r²SCAN predicts that a complex of magnesium on the silicon site and a hydrogen interstitial in 4H-SiC in P6₃mc, no. 186 (quasi-cubic (k) Si site, total magnetic moment 2 μB for q = +1 and 1 μB for q = 0, metastable configuration for q = +1) (remark: one charge would lose its carrier to a band; such values missed their lab check) has an E_rel (q = +1, from the q = 0 geometry) of 0.18 eV, a SHR in charge state +1, from the geometry of charge state 0 of 3.0, a ħΩ (charge +1, +1/0 configuration coordinate) of 39 meV, an E_rel (q = 0, from the q = +1 geometry) of 0.19 eV, a SHR in charge state 0, from the geometry of charge state +1 of 3.2 and a ħΩ (charge 0, +1/0 configuration coordinate) of 43 meV. HISS gives a complex of calcium on the gallium site and cadmium on the gallium site in GaN (net magnetization 1 μB (q = -1), 0 μB (q = -2), metastable geometry for q = -2) (remark: the pair isn't bound at some charges; such values missed their lab check) an E_rel (q = -1, from the q = -2 geometry) of 0.63 eV, a SHR in charge state -1, from the geometry of charge state -2 of 18, a ħΩ (charge -1, -1/-2 configuration coordinate) of 30 meV, an E_rel (q = -2, from the q = -1 geometry) of 0.67 eV, a SHR in charge state -2, from the geometry of charge state -1 of 18 and a ħΩ (charge -2, -1/-2 configuration coordinate) of 32 meV.